Simulation summary

formula; space group; system; method; remark; result
sodium digermanate (Na2Ge2O5); C2/m; -; MACE-MPA-0 (machine-learned potential); -; formation enthalpy -1.75 eV per atom
scandium monogermanide (ScGe); Cmcm; under +4.5% shear between [001] and [100]; GAM; -; calculated VBM–CBM gap 0.00 eV
TiHfCAs; P6_3mc; keeping the TiNbCAs lattice; HSE06; -; DOS within ~0.2 eV of E_F 0.462 states/eV per atom
Cs4Pt2S2TeSe; Cm; -; PBEsol; doubtful; "average electronic part of the relative permittivity 6.426; static refractive index n(0) averaged over directions 2.535"
In3PSb2; P3m1; -; PBEsol; -; V/N 31.4 Å3/atom
Zr8TaW; P-1; -; rev-vdW-DF2; doubtful: it includes the strain energy of another functional's geometry; formation enthalpy 0.07 eV per atom
Cu3Au-type MnNi3; -; (001) plane strained biaxially by +1.6%; MACE-MPA-0 (machine-learned potential); without LO-TO splitting; highest Γ-point phonon frequency 262 cm^-1
Cd4HgSe5; R3m; -; r2SCAN; without LO-TO splitting; highest Γ-point phonon frequency 196 cm^-1